First-principles data

Crystal & Symmetry & Case & Functional & Remark & Maximum zone-center phonon frequency (no LO-TO splitting) [1/cm] \\
\hline
Pb₂HgSSe₂ & P3m1, #156 & lattice parameters set to Cd₂HgSSe₂ values & r2SCAN meta-GGA & doubtful: a control may not isolate what it is meant to, or may not be quite as described; without LO-TO splitting & 245 \\
HfZrS₂Se₂ & Cm, #8 & - & optB88-vdW & without LO-TO splitting & 305 \\